First-principles data

1. nickel–CH3N(CH3)CHCH(CH3)O fragment on the Ni/Si-terminated NiSi(111) surface: rev-vdW-DF2 nearest surface Si distance from adsorbate Ni 2.20 Å, shortest Ni_ads–Ni_surf distance 2.68 Å, nearest surface Si distance from adsorbate O 1.68 Å, C-C bond length of the adsorbed species 1.53 Å, d_C–O of the adsorbed species 1.44 Å, d_Ni–C of the adsorbed species 1.95 Å
2. Ni(Me-amd) adsorbed on Ni-terminated δ-Ni2Si(100) (axes b < a < c), Me-amd: N,N'-dimethylacetamidinate: rev-vdW-DF2 nearest surface Si distance from adsorbate Ni 2.23 Å, shortest Ni_ads–Ni_surf distance 2.41 Å, nearest surface Ni distance from adsorbate N 1.93 Å, d_Ni–N of the adsorbed species 1.96 Å, longest carbon-nitrogen bond length in the adsorbate 1.48 Å, C-C bond length of the adsorbed species 1.51 Å
3. Si-terminated NiSi2(111) slab carrying adsorbed Ni(CH3N(CH3)CH2C(CH3)O): rev-vdW-DF2 nearest surface Si distance from adsorbate Ni 2.19 Å, shortest Ni_ads–Ni_surf distance 2.52 Å, nearest surface Si distance from adsorbate O 1.69 Å, nearest surface Si distance from adsorbate N 2.11 Å, d_Ni–C of the adsorbed species 1.99 Å, max. C-C bond length (adsorbate) 1.53 Å